Calculated properties

We ran r²SCAN+SOC on holes in LaP5 in P21/m (remark: The undoped crystal's own electrons and holes change the coefficient by 10 μV/K or more up to 10¹⁸ per cm³ at 300 K, up to 10¹⁹ at 600 K and up to 10²⁰ at 900 K, and the second set's often at heavier doping and lower temperature too. Those values, of which some even have their sign reversed, hang on the gap, and on giving electrons and holes the same relaxation time. r2SCAN usually makes a gap too narrow. HSE06 gives these bands a gap of 0.61 eV) and found that its Seebeck coefficient α for a doping density of 1e+18/cm³ at 600 K is -5 μV K⁻¹, its Seebeck coefficient α for a doping density of 1e+19/cm³ at 600 K is 234 μV K⁻¹, its Seebeck coefficient α for a doping density of 1e+20/cm³ at 600 K is 220 μV K⁻¹ and its Seebeck coefficient α for a doping density of 1e+21/cm³ at 600 K is 70 μV K⁻¹.
When K4Hf5O12 in P-3m1 is calculated with r2SCAN, the max. polar LO freq. is 855 cm-1.
We ran r2SCAN on PdBe5 in F-43m and found that its slope of ω(P) for the highest-energy phonon is 7.2 cm-1/GPa, its Grueneisen coefficient of the highest-lying vibrational mode is 1.25, its smallest Gruneisen parameter of phonon modes at 50 cm-1 and above is 1.1 and its B0 is 152 GPa.
We ran r2SCAN on Mg(HSO4)2 in P2_1/c and found that its max. polar LO freq. is 3358 cm-1.
We ran r²SCAN and HSE06 on SrFeOS in P21/m and found that its max. polar LO freq. is 490 cm-1.
When pyrite-type RuS2 in Pa-3 is calculated with r2SCAN, the computed band-gap energy is 0.88 eV. In experiments on RuS2 (Pa-3), the band gap is 1.3 eV (pyrite, indirect, approximate, optical absorption).
We ran HSE06+SOC on CB electrons in Cu3TaTe3Se in R3m and found that its peak thermoelectric power factor per relaxation time at 300 K is 14 ×10¹⁰ W/(m K² s), its peak thermoelectric power factor per relaxation time at 600 K is 28 ×10¹⁰ W/(m K² s) and its peak thermoelectric power factor per relaxation time at 900 K is 36 ×10¹⁰ W/(m K² s).
We ran r²SCAN+U on GaCrWO6 in P4_2nm and found that its Ga root mean square displacement (1D RMSD) at 298 K is 0.063 Å, its Cr root mean square displacement (1D RMSD) at 298 K is 0.054 Å, its W root mean square displacement (1D RMSD) at 298 K is 0.052 Å and its O root mean square displacement (1D RMSD) at 298 K is 0.068 Å.
When MnGeSe4 in P2/m is calculated with r²SCAN+rVV10, the vibrational contribution to the free energy at 50 K is 29 meV/atom, the vibrational contribution to the free energy at 100 K is 25 meV/atom, the vibrational contribution to the free energy at 200 K is 5 meV/atom, the vibrational contribution to the free energy at 298 K is -27 meV/atom, the vibrational contribution to the free energy at 600 K is -165 meV/atom and the vibrational contribution to the free energy at 1000 K is -408 meV/atom.
We ran r2SCAN on Li8SiO6 in P63cm and found that its ε(0) is 6.8.
We ran r2SCAN on CaBiGaB2O7 in Cmm2 and found that its electronic dielectric constant is 3.91, its phonon contribution to the static permittivity is 16.4, its index of refraction (n) is 1.98, its birefringence magnitude is 0.079, its R (below Eg) is 0.108 and its electronic dipole polarizability is 15.5 Å³ per formula unit.
When hexagonal LaCl3 is calculated with r²SCAN+rVV10, the La root mean square displacement (1D RMSD) at 298 K is 0.096 Å and the Cl root mean square displacement (1D RMSD) at 298 K is 0.110 Å.
We ran r2SCAN on SnIrS in P21/c (remark: without LO-TO splitting) and found that its ω_max(Γ) is 327 cm-1.
When InZr2(PO4)3 in R-3c is calculated with r2SCAN, the frequency of the strongest IR mode is 999 cm-1, the maximum IR mode intensity is 10626 km/mol, the total infrared absorption intensity is 22460 km/mol and the max. polar LO freq. is 1219 cm-1.
We ran r2SCAN on K3TcO2(CN)4 in P-1 and found that its electronic dielectric constant is 2.48, its phonon contribution to the static permittivity is 2.70, its index of refraction (n) is 1.57, its birefringence magnitude is 0.093, its R (below Eg) is 0.050 and its electronic dipole polarizability is 21.1 Å³ per formula unit.
When CsPd2F5 in Imma (300 K) is calculated with r2SCAN, the 50% quantile of the κL-weighted phonon frequency distribution for a 100 nm grain size is 52 cm-1 and the 90% quantile of the κL-weighted phonon frequency distribution for a 100 nm grain size is 273 cm-1.